DFT results

Compound	Symmetry	Method	Mean atomic volume [Å³ per atom]
SrAcBi₆	P4/mmm	r²SCAN+rVV10	32.0
Na₂Ni₃O₅	P-1	r²SCAN+U	9.8
Co2FeSi	Fm-3m	r²SCAN	10.9
Y2MgIr2	P4/mbm	r²SCAN	21.2
Ba₂LuBiO₆	R-3	r²SCAN	15.5
MgBe₂Te₃	Cc	r²SCAN+rVV10	25.7
TiCuSi	Pnma	r²SCAN	13.6
Ca2Nd2FeNb3O14	P2/c	r²SCAN+U	12.9